DFT results

When LiTeO2Br in P21/m is calculated with r2SCAN+rVV10, the volume is 17.1 Å³ per atom.
We ran revTPSS on IrPt in Pmmn and found that its volume is 14.5 Å³ per atom.
We ran DFT (r2SCAN) on CuAlZrS4 in P4122 and found that its volume is 19.0 Å³ per atom.
When ordered TiTa0.5Nb0.5C2 in I-4m2, tetragonal is calculated with DFT-PBEsol, the volume is 10.5 Å³ per atom.
We ran DFT (r2SCAN) on AuTaO3 in C2/m, monoclinic and found that its volume is 14.9 Å³ per atom.
We ran DFT (r2SCAN) on Nd3GdAl4O12 in Pm, monoclinic and found that its volume is 10.5 Å³ per atom.
When CaHf2N3 in Immm, orthorhombic is calculated with r2SCAN+rVV10, the volume is 12.2 Å³ per atom.
We ran r2SCAN+rVV10 on Tl2MgTe2 in Ibam, orthorhombic and found that its volume is 34.4 Å³ per atom.
When SnBi in R3m, rhombohedral is calculated with r2SCAN+rVV10, the volume is 36.8 Å³ per atom.
We ran hybrid DFT (HSE06) on Li2Ga2GeS6 in Fdd2 and found that its volume is 22.0 Å³ per atom.
We ran DFT (r2SCAN) on Rb4Nb4SbO6(B2O5)3(BO3) in P1, triclinic and found that its volume is 14.3 Å³ per atom.
We ran DFT (r2SCAN) on Cs4Rb2MgV2PoO8 in P-3m1, trigonal and found that its volume is 26.2 Å³ per atom.